Calculated properties

1. Fe5Ge (space group P-3m1): r²SCAN ΔHf -0.1 eV atom⁻¹
2. ErPdSn (space group P-62m), spin-unpolarized: r²SCAN ΔHf -1.0 eV atom⁻¹
3. Ni2ZrIn (space group P6_3/mmc): r²SCAN ΔHf -0.4 eV atom⁻¹
4. TiSeCl (space group P21/m): HSE06+D3 ΔHf -1.6 eV atom⁻¹
5. Ta3SiC (space group Cmcm): r²SCAN ΔHf -0.7 eV atom⁻¹
6. Rb4SeBr2 (space group I4_1/amd): r2SCAN+rVV10 ΔHf -1.6 eV atom⁻¹
7. FeVSbO6 (space group P4_2nm): r2SCAN+U+rVV10 ΔHf -2.0 eV atom⁻¹
8. Ag3PTe4 (space group Pmn2_1): r2SCANh ΔHf 0.0 eV atom⁻¹
9. SrCrZr7O16 (space group P1): r2SCAN0 ΔHf -3.6 eV atom⁻¹
10. Sr2Pd3 (space group Cmce): r²SCAN ΔHf -0.6 eV atom⁻¹
11. Y5P4S (space group I4/mmm): r2SCAN+rVV10 ΔHf -2.0 eV atom⁻¹
12. KLiTe (space group P4/nmm): r²SCAN ΔHf -1.3 eV atom⁻¹
13. AgAuS (space group P2_1/m): r²SCAN ΔHf -0.1 eV atom⁻¹
14. Cr17Cu18Al18 (space group P4mm), spin-unpolarized: r²SCAN ΔHf -0.1 eV atom⁻¹
15. BaSn3O4 (space group P-62c): r²SCAN ΔHf -1.9 eV atom⁻¹
16. Li2GeTeO6 (space group R3): r²SCAN ΔHf -1.7 eV atom⁻¹
17. RbCu2Sb2 (space group C2/m): r²SCAN ΔHf -0.2 eV atom⁻¹
18. PrSiI (space group P-3m1): rev-vdW-DF2 ΔHf -1.1 eV atom⁻¹
19. Ba2GaN (space group Cmcm): r²SCAN ΔHf -0.4 eV atom⁻¹
20. Na3AuO (space group Pm-3m): r²SCAN ΔHf -0.9 eV atom⁻¹
21. Sr2CuN2 (space group I4/mmm): r²SCAN ΔHf -0.6 eV atom⁻¹
22. RuNbO4 (space group I4_1md): r²SCAN ΔHf -2.1 eV atom⁻¹
23. K2SO4 (space group Pnma): HSE06 ΔHf -1.9 eV atom⁻¹ [experimental value: formation enthalpy = -1437.8 kJ/mol (arcanite, 298 K)]
24. BaLu2O4 (space group Pnma): r2SCAN+rVV10 ΔHf -3.6 eV atom⁻¹